[PET-OMat-S (machine-learned potential)] RhNi2Te6 in P-31m (remark: without LO-TO splitting): highest-frequency Γ mode without LO–TO splitting = 215 cm^-1
[PBEsol] Ca2RhGeSn in C2/m (remark: without LO-TO splitting): highest-frequency Γ mode without LO–TO splitting = 236 cm^-1
[EAM (force field)] Fe3Co3Pt2Ni2 in P4mm (remark: doubtful: it relaxed to a cell whose proportions differ from the given one's by over 8%; without LO-TO splitting): highest-frequency Γ mode without LO–TO splitting = 290 cm^-1
[PET-OMat-S (machine-learned potential)] TiAgIn in C2/m (remark: without LO-TO splitting): highest-frequency Γ mode without LO–TO splitting = 217 cm^-1
[PET-OMat-S (machine-learned potential)] MnFe2Ni in R-3m (remark: without LO-TO splitting): highest-frequency Γ mode without LO–TO splitting = 265 cm^-1
[MACE-MPA-0 (machine-learned potential)] Zr4CoAg in P4/mcc (remark: without LO-TO splitting): highest-frequency Γ mode without LO–TO splitting = 201 cm^-1
[SevenNet-0 (machine-learned potential)] SrTiNiAs2 in I-4m2 (remark: without LO-TO splitting): highest-frequency Γ mode without LO–TO splitting = 281 cm^-1
[MEAM (force field)] V8Ni in I4/mmm (remark: without LO-TO splitting): highest-frequency Γ mode without LO–TO splitting = 285 cm^-1